pre-reaction complex of the gas-phase ligand exchange TaHCl4 + BH3 → TaH2Cl3 + BH2Cl, singlet / ωB97X-D3(BJ) / tantalum–chlorine distance for the bond that the reaction cleaves: 2.30 Å / Mayer bond index of the Ta-Cl bond that the reaction cleaves: 1.20 / boron–hydrogen distance for the bond that the reaction cleaves: 1.26 Å / Mayer bond index of the B-H bond that the reaction cleaves: 0.61 / d(Ta–H) for the bond formed by the reaction: 2.03 Å / tantalum-hydrogen bond order from Mayer analysis for the bond that the reaction forms: 0.32